DFT results

Within r²SCAN, tetragonal Ca$_{2}$Cl$_{2}$O$_{3}$Si (I4/m) is found to have a gap slope with pressure of 61.5 meV/GPa, a computed gap slope with log volume of -4.19 eV, a computed least direct gap slope with log volume of -4.65 eV and a hydrostatic bulk modulus of 68.2 GPa. hexagonal O$_{9}$Sr$_{3}$Te$_{2}$ (P6$_{3}$/mmc) was studied in r²SCAN, where its gap slope with pressure equals 35.8 meV/GPa, its computed gap slope with log volume equals -2.87 eV, its computed least direct gap slope with log volume equals -2.87 eV and its hydrostatic bulk modulus equals 80.3 GPa.